Calculated properties

amorphous InGaZnO4 of low density (5.24 g/cm³), Ga atom (bonded to 4 O; 3.84 Å from the defect) at interstitial H (charge -1; as a hydroxyl; nearest metals Zn at 2.5 Å, In at 2.7 Å, In at 2.7 Å, Zn at 3.1 Å and In at 3.3 Å)
functional: HSE06 on r²SCAN geometries
remark: such values missed their lab check; a learned potential made the glass; it may ionize in a larger cell; metals trap two of the electrons, and in HSE06 such forms are almost never as stable as charge +1; includes a lasting rearrangement of the glass
⁷¹Ga NMR quadrupolar coupling parameter C_Q: 16.1 MHz